First-principles data

At the r²SCAN+rVV10 level, one Ne atom in HfO2 with an amorphous structure (diffusion bottleneck in a single cell, its center 1.31 Å from the closest atom of the guest-free glass, closest contact d(Ne–O) = 2.22 Å) (remark: not checked against measurements; a learned potential made the glass; bonds of the glass change; the gas only turns or shifts at the saddle; a lower path may be missing) shows a gas permeation barrier, taken as the maximum insertion energy along the easiest path through the glass with respect to the free gas of 2.94 eV, a bottleneck energy of the easiest diffusion path through the glass, relative to the most stable site of 1.97 eV and a ΔZPE (permeation barrier) of 0.04 eV.
According to LAK with a full core hole on r²SCAN geometries, an O atom (neighbours Ga at 1.87 Å (which has 4 O), Zn at 1.93 Å (4 O), In at 2.08 Å (5 O); 2.76 Å from the defect) at an O vacancy (charge +2; the missing O was bonded to 2 In and 1 Zn; nearest metals Zn at 2.0 Å, In at 2.1 Å, In at 2.3 Å, Zn at 2.7 Å and Zn at 3.1 Å) in glassy InGaZnO4 (broadening width 1 eV, energies corrected to reproduce the experimental peak in ZnO) (remark: not checked against measurements; a learned potential made the glass) has an O K-edge absorption cross section at the 1st of 3 peaks of 1.01 Mb, an oxygen K-edge photoabsorption cross section at peak 2 of 3 of 0.91 Mb and an O K-edge XANES intensity at the top of peak 3 of 3 (as a cross section) of 0.49 Mb.